Calculated properties

AlIr$_2$Si (Fm$\bar{3}$m), without spin polarization
functional: DFT (r2SCAN)
formation energy per atom: -0.58 eV per atom

SmRh6As4 (P-6m2)
functional: DFT (r2SCAN)
formation energy per atom: -0.76 eV per atom

rubidium iodate (R3m)
functional: DFT (r2SCAN)
formation energy per atom: -1.01 eV per atom

LaTbNi2Si4 (Amm2)
functional: DFT (r2SCAN)
formation energy per atom: -0.71 eV per atom

LiOs (P4/nmm)
functional: DFT-PBE
formation energy per atom: 0.23 eV per atom

NaO$_2$Sc (P6$_3$/mmc)
functional: BEEF-vdW
formation energy per atom: -2.88 eV per atom

Mg$_2$Ni$_2$Zr (I4/mmm)
functional: DFT (r2SCAN)
formation energy per atom: -0.23 eV per atom

zirconyl sulfate (C2/c)
functional: DFT (r2SCAN)
formation energy per atom: -2.36 eV per atom